DFT results

| Crystal | Symmetry | Method | Result |
|---|---|---|---|
| Mg2Au3Zn2 | Cmmm, no. 65 | DFT (r2SCAN) | Mg-site V_zz 0.18 ×10²¹ V/m²; quadrupole asymmetry parameter for magnesium 0.65; magnitude of the Mg quadrupole coupling constant 0.863 MHz; highest Mg NQR frequency 0.242 MHz; Zn-site V_zz 2.81 ×10²¹ V/m²; quadrupole asymmetry parameter for zinc 0.36 |
| Na4Y3PaSe8 | R-3m, no. 166 | r²SCAN+rVV10 | Y-site V_zz -0.76 ×10²¹ V/m²; quadrupole asymmetry parameter for yttrium 0.87 |
| NpH2F4 | P2/m, no. 10 | r²SCAN+rVV10 | H-site V_zz 3.26 ×10²¹ V/m²; quadrupole asymmetry parameter for hydrogen 0.00; magnitude of the H quadrupole coupling constant 0.225 MHz; highest H NQR frequency 0.169 MHz |
| TiTa3 | P4/mmm, no. 123 | DFT (r2SCAN) | Ti-site V_zz 0.62 ×10²¹ V/m²; quadrupole asymmetry parameter for titanium 0.00; magnitude of the Ti quadrupole coupling constant 3.68 MHz; highest Ti NQR frequency 0.788 MHz |
| Ti12ZnAl3 | P4/mmm | DFT (r2SCAN) | Zn-site V_zz 0.09 ×10²¹ V/m²; quadrupole asymmetry parameter for zinc 0.00; magnitude of the Zn quadrupole coupling constant 0.255 MHz; highest Zn NQR frequency 0.077 MHz |
| Sr4Te3S | P2/c, no. 13 | r²SCAN+rVV10 | S-site V_zz -0.60 ×10²¹ V/m²; quadrupole asymmetry parameter for sulfur 0.61; magnitude of the S quadrupole coupling constant 1.00 MHz; highest S NQR frequency 0.533 MHz |
| RbPbCuF6 | Imma, no. 74 | r²SCAN+U | Cu-site V_zz 10.2 ×10²¹ V/m²; quadrupole asymmetry parameter for copper 0.01; magnitude of the Cu quadrupole coupling constant 54.1 MHz; highest Cu NQR frequency 27.0 MHz |
| Y3Zn3In2 | Cmcm, no. 63 | DFT (r2SCAN) | In-site V_zz 7.42 ×10²¹ V/m²; quadrupole asymmetry parameter for indium 0.63; magnitude of the In quadrupole coupling constant 138 MHz; highest In NQR frequency 22.3 MHz |
| Ti2CoNiIr2Ga2 | P-4m2, no. 115 | DFT (r2SCAN) | Ti-site V_zz -0.28 ×10²¹ V/m²; quadrupole asymmetry parameter for titanium 0.94; magnitude of the Ti quadrupole coupling constant 1.70 MHz; highest Ti NQR frequency 0.330 MHz; Co-site V_zz -0.02 ×10²¹ V/m²; Ga-site V_zz -0.24 ×10²¹ V/m² |
| BaGaBi3 | Pmn2_1, no. 31 | r²SCAN+rVV10 | Ba-site V_zz 4.79 ×10²¹ V/m²; quadrupole asymmetry parameter for barium 0.05; magnitude of the Ba quadrupole coupling constant 27.3 MHz; highest Ba NQR frequency 13.7 MHz; Ga-site V_zz -2.72 ×10²¹ V/m²; quadrupole asymmetry parameter for gallium 0.68 |
| ZrGa2Al3 | C2/c | DFT (r2SCAN) | Zr-site V_zz -2.74 ×10²¹ V/m²; quadrupole asymmetry parameter for zirconium 0.45; magnitude of the Zr quadrupole coupling constant 11.7 MHz; highest Zr NQR frequency 3.37 MHz; Ga-site V_zz -5.80 ×10²¹ V/m²; quadrupole asymmetry parameter for gallium 0.76 |
| MnSnF6 | R-3, no. 148 | r²SCAN+U | Mn-site V_zz -0.68 ×10²¹ V/m²; quadrupole asymmetry parameter for manganese 0.04; magnitude of the Mn quadrupole coupling constant 5.42 MHz; highest Mn NQR frequency 1.63 MHz; Sn-site V_zz -0.88 ×10²¹ V/m²; quadrupole asymmetry parameter for tin 0.01 |
| Rh2GeAs | P21/m | DFT (r2SCAN) | Ge-site V_zz -7.16 ×10²¹ V/m²; quadrupole asymmetry parameter for germanium 0.73; magnitude of the Ge quadrupole coupling constant 33.9 MHz; highest Ge NQR frequency 5.41 MHz; As-site V_zz 10.4 ×10²¹ V/m²; quadrupole asymmetry parameter for arsenic 0.93 |
| Li3ScNp2Se6 | C2/m, no. 12 | DFT (r2SCAN) | Sc-site V_zz -0.32 ×10²¹ V/m²; quadrupole asymmetry parameter for scandium 0.44; magnitude of the Sc quadrupole coupling constant 1.71 MHz; highest Sc NQR frequency 0.359 MHz |
| CsIO3 (cesium iodate) | R3m, no. 160 | DFT (r2SCAN) | Cs-site V_zz 1.10 ×10²¹ V/m²; quadrupole asymmetry parameter for cesium 0.00; magnitude of the Cs quadrupole coupling constant 0.091 MHz; highest Cs NQR frequency 0.020 MHz; I-site V_zz -52.5 ×10²¹ V/m²; quadrupole asymmetry parameter for iodine 0.00 |
| Ge3As2Se6 | R-3m | r²SCAN+rVV10 | As-site V_zz -1.98 ×10²¹ V/m²; quadrupole asymmetry parameter for arsenic 0.00; magnitude of the As quadrupole coupling constant 14.9 MHz; highest As NQR frequency 7.44 MHz |